Task: estimate the ωB97M-V//ωB97X-D3(BJ) result for the gas-phase addition MoOCl3 + BCl3 → Mo(BCl2O)Cl4 (remark: not checked against measurements).
Answer: transition-state enthalpy at 298 K relative to the separated reactants, doublet path, step 1 of 2 1.6 kJ/mol

Task: estimate the harmonic transition-state theory on RPBE//rev-vdW-DF2 result for surface decomposition of CH₃CH* to CH₃C* + H* on the Al termination of Ni₂Al₃(101̄1).
Answer: lg(k_fwd/s⁻¹) at 200 °C -1.7, lg(k_fwd/s⁻¹) at 300 °C 1.0, lg(k_fwd/s⁻¹) at 400 °C 2.9 and base-10 logarithm of the per-site reverse rate constant in s⁻¹ at 300 °C and unit coverages -2.9

Task: estimate the binary-encounter-Bethe (BEB) theory on G0W0 levels//ωB97X-D3(BJ) result for gaseous Cu(nacnac)(NCMe) (name: (acetonitrile)(N,N'-dimethyl-2,4-pentanediiminato)copper) (remark: not checked against measurements).
Answer: total cross section for ionization by electron impact at 50 eV 31.5 Å², total cross section for ionization by electron impact at 70 eV 33.9 Å², total cross section for ionization by electron impact at 100 eV 33.7 Å², total cross section for ionization by electron impact at 200 eV 28.0 Å², total cross section for ionization by electron impact at 500 eV 17.3 Å² and total cross section for ionization by electron impact at 1000 eV 10.7 Å²

Task: estimate the r2SCAN result for a Zn atom (neighbours O at 1.94, 2.01, 2.08 and 2.10 Å; nearest metal Zn at 2.89 Å; 5.36 Å from the defect) at an O vacancy holding one H (charge 0; as H on metal; the missing O was bonded to 3 In; nearest metals In at 2.1 Å, In at 2.2 Å, In at 2.8 Å, In at 3.5 Å and Zn at 3.6 Å) in amorphous indium zinc oxide with an atomic In:Zn ratio of 1:5 (remark: not checked against measurements; a learned potential made the glass; it may ionize in a larger cell; the isotropic part lacks core polarization; this form is never the stable one in HSE06).
Answer: isotropic value of the ⁶⁷Zn hyperfine A tensor 13.5 MHz, smallest-magnitude principal value of the ⁶⁷Zn hyperfine tensor 12.7 MHz, principal value of A(⁶⁷Zn) with the second-largest magnitude 13.4 MHz and ⁶⁷Zn hyperfine coupling Azz (largest-magnitude principal value) 14.5 MHz

Q: What does transition-state theory on RPBE//r²SCAN+rVV10 give for the reaction O-WCl3(OH)* + H2O → O-WCl2(OH)2* + HCl (co-reactant's ligand exchange; following O-H* + WCl5 → O-WCl4* + HCl and then O-WCl4* + H2O → O-WCl3(OH)* + HCl; the grafted W is bonded to one O and one OH of the surface) on SiO₂(101) surface (α-cristobalite) bearing 4.9 OH/nm² as single silanols (1.63 nm² cell) (remark: r2SCAN+rVV10 missed its lab check on barriers; a higher saddle may lie on the way; a lower path may exist)?
A: The common logarithm of the barrier-crossing frequency per free site, in s⁻¹, from the gas at 1 Torr and 300 °C is 2.1, the common logarithm of the barrier-crossing frequency per free site, in s⁻¹, from the gas at 1 Torr and 400 °C is 2.1, the log10 k_ads→TS (k in s⁻¹) at 100 °C is 2.5, the log10 k_ads→TS (k in s⁻¹) at 200 °C is 4.6, the log10 k_ads→TS (k in s⁻¹) at 300 °C is 5.9 and the log10 k_ads→TS (k in s⁻¹) at 400 °C is 6.9.

Task: estimate the r²SCAN ΔSCF on r²SCAN+rVV10 geometries result for a surface Ir atom (bonded to H and 9 Ir; level with the adsorbate-free surface's top heavy atom; one of 2 alike) beside the adsorbed product of the step AlHMe2 → AlMe2* + H* on pristine Ir(111) (coverage 0.98 per nm²) (remark: its lab check passed, but had no case like this; the product may have lower forms).
Answer: Ir 4f7/2 binding energy (referenced to the Fermi level, calibrated to one measured line) 60.34 eV, binding energy offset of the iridium 4f7/2 photoemission peak from the substrate's own peak -0.47 eV, initial-state contribution to the Ir 4f7/2 core-level shift relative to the substrate peak -0.47 eV and ΔBE_final(Ir 4f7/2) vs. substrate peak 0.00 eV

Task: estimate the r²SCAN+rVV10 result for a neutral S atom on Ge's site in clean Ge(111)-(2×2) with adatoms (1.66 nm² cell) (remark: this method missed its lab check; the dopant has lost some of that site's bonds).
Answer: E_seg (layer 6 → adatom site), negative if favorable -1.65 eV

Q: What does r²SCAN+rVV10 give for the reaction O-H* + (O)2InMe* → (O)3In* + CH4 (later ligand exchange; following O-H* + InMe3 → O-InMe2* + CH4 and then O-H* + O-InMe2* → (O)2InMe* + CH4; the grafted In is bonded to two O and one OH of the surface) on hydroxylated α-Al₂O₃(0001) slab carrying 15.3 bridging OH groups per square nanometre (1.37 nm² cell) (remark: this method missed its lab check on barriers)?
A: The ETS − EIS (activation barrier from the start of the path) is 2.06 eV and the reverse activation barrier Ea,r with respect to the adsorbed products is 0.89 eV.

Task: estimate the PBEsol on r²SCAN geometries result for Zr on Ta's site in amorphous Ta40W35Si25 (mean over sites) (remark: not checked against measurements; a learned potential made the glass; only 2 sites gave a value; sites were chosen for an easy hop of the host's atom).
Answer: vacancy binding energy, Eb, with a neighbouring Ta vacancy (positive if attractive) 0.42 eV, vacancy exchange barrier with a neighboring Ta vacancy 0.52 eV and Q − Q_self for the vacancy hop, with Ta as the self-diffusing atom (barrier difference less binding) -0.77 eV

Q: What does r2SCAN give for cleavage through a sheet of Ru on Cu sites in the (111) plane of Cu (space group Fm-3m) (9.04 Ru per nm² or 1 per 2 primitive cells of the plane, neutral cell, cut between atomic planes 2.06 Å apart) (remark: this method missed its lab check)?
A: The segregation energy per Ru atom from the bulk to the relaxed fracture surface (negative for an embrittler) is 0.22 eV and the change in relaxed work of separation ΔW_sep/W_sep,0 relative to the pure crystal is 10.3 %.

Task: estimate the rev-vdW-DF2 result for the reaction Rh(hfac)(CO)2* → Rh(hfac)(CO)* + CO* on Rh(111) precovered with 4.5 C2H5 per nm² (1.57 nm² cell, hfac: hexafluoroacetylacetonate).
Answer: Rh–C distance in the transition state, breaking bond 2.13 Å, TS imaginary mode frequency with a frozen slab (absolute value) 88 cm^-1, Q_ads^TS (Bader, net) -0.77 e and change in forward activation energy on including zero-point energy -0.03 eV

Task: estimate the r²SCAN-D4//ωB97X-D3(BJ) result for the gas-phase insertion Si(CH3)3(N(CH3)2) + SiHCl → CH3N(CH3)Si(CH3)2SiHClCH3 (remark: the same calculation in ωB97M-V missed its lab check on activation energies).
Answer: enthalpy barrier at 298 K with respect to the free reactants on the singlet potential energy surface 24.1 kJ/mol

Task: estimate the r²SCAN+rVV10 result for the band of the bend of SiH bonded to three Mo (the higher in wavenumber of 2 such; one mode per cell) at the reacting site after the step SiH4 → SiH3* + H* on bare Mo(110) surface (1.1 nm² cell) (remark: such values missed their lab check in r2SCAN+rVV10; the product may have lower forms).
Answer: harmonic frequency 644 cm^-1 and harmonic frequency ω of the deuterated analog (D for H) 474 cm^-1

Task: estimate the PBEsol on HSE06 geometries result for the zinc–nitrogen complex (Zn_In–N_O) in bixbyite In₂O₃ (space group Ia3̄, cubic) (charge +1, spin 1/2, on the In site with 6 O at a mean 2.19 Å, about C1 symmetry, nucleus: In with 5 O at 2.12 to 2.24 Å and 1 N at 2.29 Å, 2.29 Å from the atom with the most spin) (remark: the sign means little, as η is near 1).
Answer: indium-115 quadrupole coupling constant eQV_zz/h -107 MHz

Q: What does RPBE//rev-vdW-DF2 give for the reaction Co(EtCp)2(g) + 28 H2O(g) → Co(s) + 14 CO2(g) + 37 H2(g) (remark: this method missed its lab check, putting depositions too far uphill)?
A: The electronic energy of reaction is 11.70 eV, the reaction free energy at 200 °C with each gas at 1 bar is -5.91 eV, the reaction free energy at 300 °C with each gas at 1 bar is -8.23 eV and the reaction free energy at 400 °C with each gas at 1 bar is -10.64 eV.

Q: What does PBEsol give for the band of the O-H stretch of OH bonded to Si (one mode per cell) at the reacting site after the step O-H* + Hf(NMe2)4 → O-Hf(NMe2)3* + HNMe2 on Si0.5Ge0.5(100), with OH on each dimer's Si and H on its Ge, on alternate sides of the row (1.2 nm² cell) (remark: one random arrangement of the alloy; the product may have lower forms)?
A: The average length of the stretching bonds is 0.976 Å.

Q: What does HSE06 on r²SCAN geometries give for an O atom (bonded to 3 Ga; 2.64 Å from the defect) at interstitial H (charge -1; as H on metal; nearest metals Ga at 1.6 Å, Ga at 2.5 Å, Ga at 3.0 Å, Ga at 3.2 Å and Ga at 3.3 Å) in amorphous Ga2O3 (remark: such values missed their lab check; a learned potential made the glass; usually not the lowest form at this charge; includes a lasting rearrangement of the glass)?
A: The ¹⁷O quadrupolar coupling constant C_Q is 5.12 MHz.

Task: estimate the PBEsol result for the band of the Hf-Cl stretch of Cl bonded to Hf (one mode per cell) at the reacting site before the step HfCl3* → HfCl2* + Cl* (earlier: HfCl4 dissociates at its bond to Cl) on (1̄11)-oriented monoclinic ZrO₂ with a bare surface (1.3 nm² cell) (remark: not checked against measurements).
Answer: IIR per cell (E ⊥ surface) 20 km/mol

Q: What does transition-state theory on r²SCAN+rVV10 give for the reaction Ge-O + HCl → Ge-Cl + H-O of one molecule with one Ge-O bond in amorphous GeO2 (at one 1.75 Å bond picked for a low transition state, with the attacked Ge bonded to 4 O, and the leaving O to 2 Ge at an angle of 128° to the bond) (remark: not checked against measurements; a learned potential made the glass; other bonds change too; may be several orders of magnitude too high; the highest of 2 saddles; rough, as the saddle's unstable mode wasn't resolved; a higher saddle may lie on the way; no tunnelling or back reaction)?
A: The decadic logarithm of the rate coefficient in s⁻¹ for a molecule in the site neighbouring the bond at 25 °C is 2.8 and the base-10 logarithm of the per-bond reaction rate in s⁻¹ under equilibrium with the gas phase (p = 1 bar, T = 25 °C) is 2.8.

Task: estimate the r2SCAN result for N on O's site next to a vacancy of O in monoclinic HfO2 (space group P21/c) (on the O site with 3 Hf neighbours at a mean 2.08 Å and the O site with 3 Hf neighbours at a mean 2.08 Å, net spin 1 μB at charge +2 and 0 μB at charge +1, in a metastable form at charge +1) (remark: one charge is never the lowest (negative U)).
Answer: generalised configuration coordinate offset ΔQ between the +2 and +1 charge states 2.95 amu^½ Å and max. atomic displacement, +2/+1 0.14 Å

Q: What does LDA give for polar orthorhombic (Pca21) HfO2 with Ba on 6.25% of the cation sites and Nb on 12.5% of the cation sites (stress-free, one quasi-random Hf26Nb4Ba2O64 cell) (remark: not checked against measurements)?
A: The a-axis length is 5.216 Å, the b-axis lattice constant is 5.018 Å and the c-axis lattice constant is 5.021 Å.

Q: What does r2SCAN give for the vacancy–silicon complex (V_O–Si_Hf) in HfZrO₄ (space group Pc, monoclinic) (on the O site with 2 Hf + 1 Zr neighbours at a mean 2.11 Å, net spin 0 μB at charge 0 and 1 μB at charge -1, in a metastable form at charge 0) (remark: one vibration describes it poorly; the host also self-traps holes; from an extrapolated curve; such barriers missed their lab check, and real ones can be far lower)?
A: The Eb (Marcus), hole capture, q = -1 is 2.00 eV.

Q: What does harmonic transition-state theory on optB88-vdW//rev-vdW-DF2 give for the reaction Ru(tmm)(CO)3* → Ru(CO)3* + tmm* on Ru(0001) precovered with 7.5 CO per nm² (1.59 nm² cell, tmm: trimethylenemethane) (remark: the same calculation in rev-vdW-DF2 missed its lab check on clean surfaces' barriers; a lower path may have been missed; only an estimate, as no saddle converged; may be too fast, as any rise to the separated fragments isn't counted)?
A: The lg(k_fwd/s⁻¹) at 200 °C is 2.0, the lg(k_fwd/s⁻¹) at 300 °C is 3.9, the lg(k_fwd/s⁻¹) at 400 °C is 5.3 and the log10 of the reactive sticking coefficient at 300 °C, neglecting site blocking by the layer is 0.0.

Q: What does HSE06 on r²SCAN geometries give for Ru interstitial in a-GeSe (charge +3, Fermi level at mid-gap, mean over cells' lowest sites) (remark: not checked against measurements; a learned potential made the glass; charge or spin leaves the guest in some cells; an electronic state is unsure)?
A: The solution energy relative to a free Ru atom is -5.11 eV.

Task: estimate the r²SCAN with half a core hole result for an O atom (of a hydroxyl; neighbours Zn at 1.93 Å (which has 5 O), In at 2.08 Å (6 O); H at 0.996 Å; 1.0 Å from the defect) at interstitial H (charge +1; as a hydroxyl; nearest metals In at 2.6 Å, In at 2.6 Å, Zn at 2.7 Å, In at 2.8 Å and In at 3.3 Å) in amorphous mixed oxide of indium, gallium and zinc in the atomic proportions 10:1:1 (1 eV broadening, energy scale calibrated to ZnO's measured peak) (remark: not checked against measurements; a learned potential made the glass).
Answer: cross section at the 1st of 3 maxima in the O K-edge NEXAFS spectrum 0.83 Mb, O K-edge XAS peak cross-section (peak 2 of 3) 1.01 Mb and O K-edge XAS peak height (absolute cross section, 3rd of 3 peaks) 0.87 Mb

Q: What does HSE06 give for O-deficient site (V_O) with 2 H added, close to the a-La₂O₃/a-SiO₂ interface (6.0 Å into the amorphous SiO2 from interface 1) (remark: one site in one model; a metastable level; the passivant doesn't stay bonded at the defect; the defect moves or rebonds away from this site; its rebonding leaves an atom further out short of a bond; an unsure charge correction; this method missed its lab check)?
A: The E(+3/+2) − EV, with EV of amorphous La₂O₃ is 0.78 eV.

Q: What does HSE06 give for indium-site tungsten in cubic InP (space group F4̄3m, cubic) (neutral, 1 unpaired electron) (remark: from a small supercell, whose images affect the defect strongly)?
A: The W–P distance to the 4 nearest P neighbors is 2.37 Å and the force constant k of the W–P stretch (4 nearest P atoms) is 9.5 eV/Å².

Task: estimate the r2SCAN result for cubic Ag (space group Fm3̄m, cubic) (in tension along [111], other stresses relaxed) (remark: past the first instability in r2SCAN).
Answer: true tensile stress σ at ε = 10% 9.17 GPa, true tensile stress σ at ε = 12.5% 10.4 GPa, true tensile stress σ at ε = 15% 11.4 GPa, true tensile stress σ at ε = 17.5% 12.0 GPa, true tensile stress σ at ε = 20% 12.3 GPa and true tensile stress σ at ε = 21.3% 12.4 GPa

Task: estimate the r2SCAN result for an ordered alloy with Zn substituting for 1 of 16 Ge atoms in Ge (space group Fd3̄m, cubic) (neutral Ge15Zn cell of symmetry F-43m, in tension along [111], other stresses relaxed).
Answer: ε_trans (⊥ load, ⊥ [11̄0]) at ε_axial = +15% -2.2 %, ε_trans (⊥ load, ⊥ [11̄0]) at ε_axial = +17.5% -2.4 %, ε_trans (⊥ load, ⊥ [11̄0]) at ε_axial = +20% -2.7 % and ε_trans (⊥ load, ⊥ [11̄0]) at ε_axial = +22.5% -3.0 %

Task: estimate the PBEsol + non-self-consistent spin-orbit coupling on rescaled r²SCAN geometries result for a free-standing (112) nanofilm (thickness 1.09 nm) of tetragonal NbP (space group I4₁md, tetragonal) (10 atomic layers, unlike faces with the top one Nb-terminated, with 3.4 F atoms/nm² adsorbed in an ordered layer on the top face, 300 K, current along [1-10]) (remark: not checked against measurements; functionals differ widely on its moments).
Answer: width-normalised ballistic conductance for a chemical potential shift of -0.2 eV 1.89 G₀/nm, width-normalised ballistic conductance for a chemical potential shift of -0.1 eV 2.37 G₀/nm, width-normalised ballistic conductance for a chemical potential shift of +0.1 eV 3.69 G₀/nm and width-normalised ballistic conductance for a chemical potential shift of +0.2 eV 3.93 G₀/nm

Q: What does r2SCAN give for an O atom (bonded to 4 In; 3.90 Å from the defect) at interstitial H (charge +1; as a hydroxyl; nearest metals In at 2.7 Å, Zn at 2.7 Å, In at 2.8 Å, In at 2.9 Å and In at 3.2 Å) in amorphous indium zinc oxide with an atomic In:Zn ratio of 5:1 (remark: not checked against measurements; a learned potential made the glass; includes a lasting rearrangement of the glass; without the cell's charged background, about 0.2 eV higher per unit of positive charge; with the core hole its sign may differ)?
A: The initial-state O 1s binding energy relative to the average for oxygen in the defect-free film is 0.46 eV and the initial-state chemical shift of the O 1s XPS binding energy from the same atom's defect-free value is 0.40 eV.

Task: estimate the r2SCAN result for an O atom (bonded to 1 In and 2 Ga; 3.14 Å from the defect) at an O vacancy (charge 0; the missing O was bonded to 2 In and 2 Ga; nearest metals In at 1.7 Å, Ga at 1.7 Å, In at 2.1 Å, Ga at 2.9 Å and Ga at 3.6 Å) in amorphous In-Ga oxide (In:Ga = 2:1) (remark: not checked against measurements; a learned potential made the glass; includes a lasting rearrangement of the glass; with the core hole its sign may differ).
Answer: initial-state O 1s binding energy relative to the average for oxygen in the defect-free film 0.01 eV and initial-state chemical shift of the O 1s XPS binding energy from the same atom's defect-free value -0.06 eV